DFT results

Calculations on a regular C-C bond with an added Cl atom near the SiO2/polar-face 4H-SiC interface (model 4) (1.1 Å into the 4H-SiC from interface 1, the Si face, (0001), of 4H-SiC against SiO2) with r2SCAN meta-GGA (remark: one site in one model; a metastable level in HSE06; the passivant doesn't stay bonded at the defect; the defect moves or rebonds away from this site; the same calculation in HSE06 missed its lab check) yield a (+1/0) charge transition level above the VBM of 4H-SiC of 1.00 eV.